Computed values

r²SCAN predicts that a Zn atom (bonded to 4 O; 3.70 Å from the defect) at interstitial H (charge +1; as a hydroxyl; nearest metals Zn at 2.4 Å, Zn at 2.4 Å, In at 2.6 Å, Zn at 2.8 Å and Zn at 2.9 Å) in a-InGaZnO (In:Ga:Zn = 3:1:1) (remark: not checked against measurements; a learned potential made the glass; without the cell's charged background, about 0.2 eV higher per unit of positive charge; with the core hole its sign may differ) has an initial-state Zn 1s core-level binding energy shift relative to the Zn average in the defect-free film of 0.06 eV and an initial-state Zn 1s core-level binding energy shift relative to the same atom in the defect-free structure of 0.09 eV.